## MnBO3 in R-3, element: Mn
PBEsol+U+V results
mean U_LR: 8.17 eV
mean extended Hubbard parameter V for metal–ligand pairs (linear response): 1.10 eV
d-orbital contribution to the valence band maximum from PBEsol+U+V: 19 %

## Zn2FeO3 in Cmc21, element: Fe
PBEsol+U+V results
mean U_LR: 6.93 eV
mean extended Hubbard parameter V for metal–ligand pairs (linear response): 1.09 eV
d-orbital contribution to the valence band maximum from PBEsol+U+V: 26 %

## FeCrO₃ in R3̄, no. 148, element: Fe
PBEsol+U+V results
mean U_LR: 6.00 eV
mean extended Hubbard parameter V for metal–ligand pairs (linear response): 0.97 eV
d-orbital contribution to the valence band maximum from PBEsol+U+V: 20 %

## CsFeO₂ in Fd3̄m, no. 227, element: Fe
PBEsol+U+V results
mean U_LR: 6.83 eV
mean extended Hubbard parameter V for metal–ligand pairs (linear response): 1.96 eV
d-orbital contribution to the valence band maximum from PBEsol+U+V: 10 %

## La₂CrO₂I₄ in P2₁/m, no. 11, element: Cr
PBEsol+U+V results
mean U_LR: 5.81 eV
mean extended Hubbard parameter V for metal–ligand pairs (linear response): 0.04 eV
d-orbital contribution to the valence band maximum from PBEsol+U+V: 7 %

## NiFeO(PO₄) in C2/c, no. 15, element: Ni
PBEsol+U+V results
mean U_LR: 8.14 eV
mean extended Hubbard parameter V for metal–ligand pairs (linear response): 1.07 eV
d-orbital contribution to the valence band maximum from PBEsol+U+V: 15 %

## rock-salt CoO in Fm-3m, element: Co
PBEsol+U+V results
mean U_LR: 7.05 eV
mean extended Hubbard parameter V for metal–ligand pairs (linear response): 0.64 eV
d-orbital contribution to the valence band maximum from PBEsol+U+V: 25 %

## RbVBr₃ in P6₃/mmc, no. 194, element: V
PBEsol+U+V results
mean U_LR: 5.03 eV
mean extended Hubbard parameter V for metal–ligand pairs (linear response): 0.08 eV
d-orbital contribution to the valence band maximum from PBEsol+U+V: 44 %

## Mn₂O(SO₄) in I4₁/amd, no. 141, element: Mn
PBEsol+U+V results
mean U_LR: 6.27 eV
mean extended Hubbard parameter V for metal–ligand pairs (linear response): 0.87 eV
d-orbital contribution to the valence band maximum from PBEsol+U+V: 29 %

## MgNiO₂ in C2/m, no. 12, element: Ni
PBEsol+U+V results
mean U_LR: 7.40 eV
mean extended Hubbard parameter V for metal–ligand pairs (linear response): 0.73 eV
d-orbital contribution to the valence band maximum from PBEsol+U+V: 13 %

## Na2CaMnCl6 in R-3, element: Mn
PBEsol+U+V results
mean U_LR: 4.98 eV
mean extended Hubbard parameter V for metal–ligand pairs (linear response): -0.02 eV
d-orbital contribution to the valence band maximum from PBEsol+U+V: 16 %

## CaCu₂F₇ in C2/c, no. 15, element: Cu
PBEsol+U+V results
mean U_LR: 9.00 eV
mean extended Hubbard parameter V for metal–ligand pairs (linear response): 1.31 eV
d-orbital contribution to the valence band maximum from PBEsol+U+V: 21 %

## FePS₄ in C2/m, no. 12, element: Fe
PBEsol+U+V results
mean U_LR: 5.80 eV
mean extended Hubbard parameter V for metal–ligand pairs (linear response): 0.40 eV
d-orbital contribution to the valence band maximum from PBEsol+U+V: 11 %

## LiTi₂Cl₆ in P1̄, no. 2, element: Ti
PBEsol+U+V results
mean U_LR: 4.95 eV
mean extended Hubbard parameter V for metal–ligand pairs (linear response): 0.34 eV
d-orbital contribution to the valence band maximum from PBEsol+U+V: 82 %

## GaCrV₂O₆ in R3, no. 146, element: V
PBEsol+U+V results
mean U_LR: 5.92 eV
mean extended Hubbard parameter V for metal–ligand pairs (linear response): 0.98 eV
d-orbital contribution to the valence band maximum from PBEsol+U+V: 47 %

## Sr₄MnO₅ in C2/m, no. 12, element: Mn
PBEsol+U+V results
mean U_LR: 6.28 eV
mean extended Hubbard parameter V for metal–ligand pairs (linear response): 0.96 eV
d-orbital contribution to the valence band maximum from PBEsol+U+V: 22 %

## Li3Co2(PO4)(P2O7) in P1, element: Co
PBEsol+U+V results
mean U_LR: 7.92 eV
mean extended Hubbard parameter V for metal–ligand pairs (linear response): 1.20 eV
d-orbital contribution to the valence band maximum from PBEsol+U+V: 5 %

## LiFeO₂ in P4₁2₁2, no. 92, element: Fe
PBEsol+U+V results
mean U_LR: 6.03 eV
mean extended Hubbard parameter V for metal–ligand pairs (linear response): 1.37 eV
d-orbital contribution to the valence band maximum from PBEsol+U+V: 14 %

## TlBiFeO3Cl in P4/nmm, element: Fe
PBEsol+U+V results
mean U_LR: 6.16 eV
mean extended Hubbard parameter V for metal–ligand pairs (linear response): 1.06 eV
d-orbital contribution to the valence band maximum from PBEsol+U+V: 6 %

## VMo₃O₆ in Pc, no. 7, element: Mo
PBEsol+U+V results
mean U_LR: 4.56 eV
mean extended Hubbard parameter V for metal–ligand pairs (linear response): 0.96 eV
d-orbital contribution to the valence band maximum from PBEsol+U+V: 63 %

## Mo₂O₃ in R3̄c, no. 167, element: Mo
PBEsol+U+V results
mean U_LR: 4.56 eV
mean extended Hubbard parameter V for metal–ligand pairs (linear response): 0.95 eV
d-orbital contribution to the valence band maximum from PBEsol+U+V: 63 %

## Rb₂FeO₃ in Cmcm, no. 63, element: Fe
PBEsol+U+V results
mean U_LR: 7.12 eV
mean extended Hubbard parameter V for metal–ligand pairs (linear response): 1.39 eV
d-orbital contribution to the valence band maximum from PBEsol+U+V: 12 %

## perovskite YVO₃ in Pnma, no. 62, element: V
PBEsol+U+V results
mean U_LR: 6.03 eV
mean extended Hubbard parameter V for metal–ligand pairs (linear response): 1.08 eV
d-orbital contribution to the valence band maximum from PBEsol+U+V: 51 %

## LaCu₂O₄ in C2/c, no. 15, element: Cu
PBEsol+U+V results
mean U_LR: 10.97 eV
mean extended Hubbard parameter V for metal–ligand pairs (linear response): 1.19 eV
d-orbital contribution to the valence band maximum from PBEsol+U+V: 13 %